compound & case & functional & remark & result \\
\hline
amorphous ternary oxide containing indium and zinc in a mole ratio of 1 to 1 & Zn atom (bonded to 4 O; 3.54 Å from the defect) at interstitial H (charge -1; as a hydroxyl; nearest metals Zn at 2.5 Å, Zn at 2.5 Å, In at 2.6 Å, In at 2.9 Å and In at 3.1 Å) & HSE06 on r2SCAN geometries & such values missed their lab check; a learned potential made the glass; it may ionize in a larger cell; metals trap two of the electrons, and in HSE06 such forms are almost never as stable as charge +1; includes a lasting rearrangement of the glass & ⁶⁷Zn NMR quadrupolar coupling parameter C_Q 26.6 MHz \\
amorphous ternary oxide containing gallium and zinc in a mole ratio of 1 to 5 & Zn atom (bonded to 4 O; 3.22 Å from the defect) at an O vacancy holding one H (charge +1; as H on metal; the missing O was bonded to 1 Ga and 2 Zn; nearest metals Zn at 1.7 Å, Zn at 1.9 Å, Ga at 2.4 Å, Zn at 2.8 Å and Zn at 2.8 Å) & r2SCAN meta-GGA & such values missed their lab check; a learned potential made the glass & ⁶⁷Zn NMR quadrupolar coupling parameter C_Q -7.8 MHz; electric-field-gradient (EFG) asymmetry η 0.57 \\
amorphous In-Ga-Zn oxide (In:Ga:Zn = 1:3:6) & Zn atom (bonded to 5 O; 3.91 Å from the defect) at an O vacancy with one H 4.0 Å away (charge -1; as H on metal; the missing O was bonded to 2 Ga and 2 Zn; the metals nearest to the vacant site are Ga at 1.3 Å, Zn at 1.8 Å, Zn at 2.0 Å, Zn at 3.1 Å and Ga at 3.6 Å) & LAK on r2SCAN geometries & such values missed their lab check; a learned potential made the glass; metals trap two of the electrons, and in HSE06 such forms are almost never as stable as charge +1; includes a lasting rearrangement of the glass & ⁶⁷Zn NMR quadrupolar coupling parameter C_Q 17.7 MHz \\
a-In–Ga–Zn–O with cation ratio In:Ga:Zn = 1:1:4 & Zn atom (bonded to 4 O at 1.92 to 2.10 Å), undefected host, quenched structure no. 5 & HSE06 on r2SCAN geometries & such values missed their lab check; a learned potential made the glass & ⁶⁷Zn NMR quadrupolar coupling parameter C_Q 23.6 MHz \\
a-In–Ga–Zn–O with cation ratio In:Ga:Zn = 2:1:2 & Zn atom (bonded to 4 O; 3.76 Å from the defect) at interstitial H (charge -1; as H on metal; nearest metals Zn at 1.6 Å, Ga at 1.8 Å, In at 2.8 Å, In at 3.1 Å and In at 3.3 Å) & r2SCAN meta-GGA & such values missed their lab check; a learned potential made the glass; usually not the lowest form at this charge & ⁶⁷Zn NMR quadrupolar coupling parameter C_Q 22.6 MHz; electric-field-gradient (EFG) asymmetry η 0.55 \\
amorphous ternary oxide containing gallium and zinc in a mole ratio of 1 to 2 & Zn atom (bonded to 4 O; 2.57 Å from the defect) at interstitial H (charge -1; as a hydroxyl; nearest metals Zn at 2.3 Å, Zn at 2.4 Å, Zn at 2.6 Å, Zn at 2.7 Å and Ga at 3.0 Å) & HSE06 on r2SCAN geometries & such values missed their lab check; a learned potential made the glass; metals trap two of the electrons, and in HSE06 such forms are almost never as stable as charge +1; includes a lasting rearrangement of the glass; the sign means little, as η is near 1 & ⁶⁷Zn NMR quadrupolar coupling parameter C_Q -31.5 MHz \\
amorphous In-Ga-Zn oxide (In:Ga:Zn = 1:3:2) & Zn atom (neighbours O at 1.95, 1.99 and 2.19 Å; H at 1.57 Å; nearest metal Ga at 2.84 Å; 1.57 Å from the defect) at an O vacancy holding one H (charge -1; as H on metal; the missing O was bonded to 2 Ga and 1 Zn; nearest metals Ga at 1.5 Å, Ga at 1.6 Å, Zn at 2.0 Å, Ga at 3.5 Å and Zn at 3.5 Å) & HSE06 on r2SCAN geometries & such values missed their lab check; a learned potential made the glass; metals trap two of the electrons, and in HSE06 such forms are almost never as stable as charge +1 & ⁶⁷Zn NMR quadrupolar coupling parameter C_Q 30.2 MHz; electric-field-gradient (EFG) asymmetry η 0.87 \\
amorphous ternary oxide containing gallium and zinc in a mole ratio of 1 to 1 & Zn atom (bonded to 4 O; 3.12 Å from the defect) at interstitial H (charge -1; as a hydroxyl; nearest metals Ga at 2.4 Å, Zn at 2.5 Å, Zn at 2.5 Å, Ga at 2.8 Å and Ga at 3.0 Å) & r2SCAN meta-GGA & such values missed their lab check; a learned potential made the glass; metals trap two of the electrons & ⁶⁷Zn NMR quadrupolar coupling parameter C_Q 26.2 MHz; electric-field-gradient (EFG) asymmetry η 0.71 \\
a-In–Ga–Zn–O with cation ratio In:Ga:Zn = 2:1:3 & Zn atom (neighbours O at 1.99, 2.01 and 2.06 Å; H at 1.56 Å; nearest metal Zn at 3.03 Å; 1.56 Å from the defect) at an O vacancy holding two H (charge 0; as two H on metals; the missing O was bonded to 3 In and 1 Zn; nearest metals In at 2.0 Å, In at 2.1 Å, Zn at 2.5 Å, In at 2.6 Å and Zn at 3.2 Å) & LAK on r2SCAN geometries & such values missed their lab check; a learned potential made the glass & ⁶⁷Zn NMR quadrupolar coupling parameter C_Q -24.0 MHz; electric-field-gradient (EFG) asymmetry η 0.86 \\
a-In–Ga–Zn–O with cation ratio In:Ga:Zn = 3:2:1 & Zn atom (bonded to 4 O at 1.88 to 2.22 Å), undefected host, quenched structure no. 4 & HSE06 on r2SCAN geometries & such values missed their lab check; a learned potential made the glass & ⁶⁷Zn NMR quadrupolar coupling parameter C_Q -29.5 MHz \\
amorphous In-Ga-Zn oxide (In:Ga:Zn = 10:1:1) & Zn atom (bonded to 5 O; 2.71 Å from the defect) at interstitial H (charge +1; as a hydroxyl; nearest metals In at 2.6 Å, In at 2.6 Å, Zn at 2.7 Å, In at 2.8 Å and In at 3.3 Å) & HSE06 on r2SCAN geometries & such values missed their lab check; a learned potential made the glass & ⁶⁷Zn NMR quadrupolar coupling parameter C_Q -20.2 MHz \\
amorphous In-Ga-Zn oxide (In:Ga:Zn = 2:3:1) & Zn atom (bonded to 4 O; 3.46 Å from the defect) at an O vacancy (charge 0; the missing O was bonded to 1 In and 2 Ga; nearest metals In at 1.3 Å, Ga at 1.8 Å, Ga at 2.4 Å, In at 3.3 Å and Zn at 3.5 Å) & r2SCAN meta-GGA & such values missed their lab check; a learned potential made the glass & ⁶⁷Zn NMR quadrupolar coupling parameter C_Q -19.6 MHz; electric-field-gradient (EFG) asymmetry η 0.30 \\
amorphous ternary oxide containing indium and zinc in a mole ratio of 2 to 1 & Zn atom (bonded to 4 O; 2.73 Å from the defect) at interstitial H (charge -1; as a hydroxyl; nearest metals In at 2.4 Å, In at 2.6 Å, Zn at 2.7 Å, Zn at 2.7 Å and In at 2.8 Å) & r2SCAN meta-GGA & such values missed their lab check; a learned potential made the glass; it may ionize in a larger cell; metals trap two of the electrons, and in HSE06 such forms are almost never as stable as charge +1 & ⁶⁷Zn NMR quadrupolar coupling parameter C_Q 20.4 MHz; electric-field-gradient (EFG) asymmetry η 0.32 \\
amorphous In-Zn oxide (In:Zn = 1:2) & Zn atom (bonded to 4 O at 1.92 to 1.97 Å), defect-free, quenched sample 5 & HSE06 on r2SCAN geometries & such values missed their lab check; a learned potential made the glass & ⁶⁷Zn NMR quadrupolar coupling parameter C_Q -14.2 MHz \\
amorphous In-Zn oxide (In:Zn = 1:3) & Zn atom (bonded to 4 O; 3.64 Å from the defect) at an O vacancy with one H 3.7 Å away (charge -1; as H on metal; the missing O was bonded to 4 Zn; the metals nearest to the vacant site are Zn at 1.3 Å, Zn at 1.7 Å, Zn at 1.7 Å, Zn at 2.8 Å and In at 3.3 Å) & LAK on r2SCAN geometries & such values missed their lab check; a learned potential made the glass; it may ionize in a larger cell; metals trap two of the electrons, and in HSE06 such forms are almost never as stable as charge +1; includes a lasting rearrangement of the glass & ⁶⁷Zn NMR quadrupolar coupling parameter C_Q 28.5 MHz \\
amorphous ternary oxide containing gallium and zinc in a mole ratio of 2 to 1 & Zn atom (bonded to 5 O; to 4 O without the defect; 3.64 Å from the defect) at an O vacancy (charge 0; the missing O was bonded to 2 Ga and 1 Zn; nearest metals Zn at 1.3 Å, Ga at 1.6 Å, Ga at 2.8 Å, Ga at 3.2 Å and Ga at 3.5 Å) & r2SCAN meta-GGA & such values missed their lab check; a learned potential made the glass; includes a lasting rearrangement of the glass & ⁶⁷Zn NMR quadrupolar coupling parameter C_Q 20.3 MHz; electric-field-gradient (EFG) asymmetry η 0.15 \\
InGaZnO₄ with an amorphous structure & Zn atom (bonded to 5 O; 3.00 Å from the defect) at an O vacancy with one H 2.7 Å away (charge -1; as H on metal; the missing O was bonded to 1 In and 3 Zn; the metals nearest to the vacant site are In at 1.4 Å, Zn at 2.2 Å, Zn at 2.4 Å, Zn at 3.0 Å and In at 3.2 Å) & HSE06 on r2SCAN geometries & such values missed their lab check; a learned potential made the glass; metals trap two of the electrons, and in HSE06 such forms are almost never as stable as charge +1; includes a lasting rearrangement of the glass & ⁶⁷Zn NMR quadrupolar coupling parameter C_Q 35.9 MHz \\
a-In–Ga–Zn–O with cation ratio In:Ga:Zn = 1:4:1 & Zn atom (bonded to 5 O; 3.09 Å from the defect) at an O vacancy (charge 0; the missing O was bonded to 2 Ga; nearest metals Ga at 1.7 Å, Ga at 1.7 Å, Zn at 2.7 Å, Ga at 2.9 Å and Zn at 3.1 Å) & LAK on r2SCAN geometries & such values missed their lab check; a learned potential made the glass; the sign means little, as η is near 1 & ⁶⁷Zn NMR quadrupolar coupling parameter C_Q -9.2 MHz \\
amorphous In-Ga-Zn oxide (In:Ga:Zn = 1:1:2) & Zn atom (bonded to 3 O; to 4 O without the defect; 2.27 Å from the defect) at an O vacancy (charge +2; the missing O was bonded to 1 Ga and 3 Zn; nearest metals Zn at 2.2 Å, Zn at 2.3 Å, Zn at 2.3 Å, Ga at 2.7 Å and Zn at 3.2 Å) & HSE06 on r2SCAN geometries & such values missed their lab check; a learned potential made the glass & ⁶⁷Zn NMR quadrupolar coupling parameter C_Q 50.3 MHz \\
amorphous Ga-Zn oxide (Ga:Zn = 5:1) & Zn atom (bonded to 4 O; 3.65 Å from the defect) at an O vacancy holding one H (charge +1; as H on metal; the missing O was bonded to 3 Ga; nearest metals Ga at 1.8 Å, Ga at 2.3 Å, Ga at 3.1 Å, Zn at 3.1 Å and Ga at 3.5 Å) & HSE06 on r2SCAN geometries & such values missed their lab check; a learned potential made the glass & ⁶⁷Zn NMR quadrupolar coupling parameter C_Q 30.3 MHz \\
amorphous ternary oxide containing indium and zinc in a mole ratio of 5 to 1 & Zn atom (neighbours O at 1.89, 1.98 and 2.02 Å; H at 1.69 Å; nearest metal In at 2.88 Å; 1.69 Å from the defect) at interstitial H (charge -1; as H on metal; nearest metals Zn at 1.7 Å, In at 2.0 Å, Zn at 2.5 Å, Zn at 3.2 Å and In at 3.3 Å) & LAK on r2SCAN geometries & such values missed their lab check; a learned potential made the glass; usually not the lowest form at this charge & ⁶⁷Zn NMR quadrupolar coupling parameter C_Q 14.8 MHz; electric-field-gradient (EFG) asymmetry η 0.82 \\
amorphous ternary oxide containing indium and zinc in a mole ratio of 1 to 5 & Zn atom (bonded to 4 O; 3.76 Å from the defect) at an O vacancy (charge +2; the missing O was bonded to 4 Zn; nearest metals Zn at 2.0 Å, Zn at 2.1 Å, Zn at 2.3 Å, Zn at 2.5 Å and Zn at 3.3 Å) & HSE06 on r2SCAN geometries & such values missed their lab check; a learned potential made the glass; includes a lasting rearrangement of the glass & ⁶⁷Zn NMR quadrupolar coupling parameter C_Q 17.5 MHz \\
a-In–Ga–Zn–O with cation ratio In:Ga:Zn = 5:1:6 & Zn atom (bonded to 4 O at 1.90 to 2.07 Å) (the lower in coupling of 2 such), undefected host, quenched structure no. 5 & r2SCAN meta-GGA & such values missed their lab check; a learned potential made the glass & ⁶⁷Zn NMR quadrupolar coupling parameter C_Q -17.9 MHz; electric-field-gradient (EFG) asymmetry η 0.48 \\